{"compound": "C11b PdTi2", "system": "Y substituting for Pd, 1 out of 9", "method": "hybrid DFT (HSE06)", "density of states within about 0.4 eV of the Fermi energy [states/eV per atom]": 0.645}
{"compound": "IrPb2Sn2", "space_group": "No. 30", "method": "PET-MAD-S 1.6 (machine-learned potential)", "bulk modulus K [GPa]": 49}
{"compound": "Pd2Sr2Zn3", "space_group": "No. 12", "system": "neutral Pd on the Zn site (4-fold site), 28-atom supercell, elemental reference states", "method": "MACE-MPA-0 (machine-learned potential)", "E_f [eV]": -0.2}
{"compound": "Ca5In", "space_group": "P4/mmm", "system": "Mg substituting for In, 1 in 4", "method": "r²SCAN+rVV10", "density of states within about 0.4 eV of the Fermi energy [states/eV per atom]": 0.894}
{"compound": "Y4Hf4Zn7Cd", "space_group": "I4/mmm", "system": "middle pair", "method": "hybrid DFT (HSE06)", "remark": "doubtful: it includes the strain energy of another functional's geometry", "defect pairing energy (negative when pairing is favourable) [eV]": -0.059}
{"compound": "IrO6W", "space_group": "No. 225", "system": "Nb substituting for W, 1 out of 4", "method": "DFT (r2SCAN)", "remark": "doubtful", "substitution energy [eV]": -0.7}
{"compound": "Pt6Cu5Sb", "system": "(001) film, about 12 Å thick (on the ordered crystal's own axes), with Ni for the outermost Cu", "method": "SOGGA", "magnetization M [μB per atom]": 0.1}
{"compound": "(010) Mn2Se4Ti surface", "space_group": "No. 8", "system": "7.0 Å thick", "method": "HISS", "maximum atom-resolved spin moment [μ_B]": 4.645}